With r²SCAN+rVV10, we obtain for NaLiNb₂Te₄ (No. 12) a net magnetization of 0.0 μ_B/atom.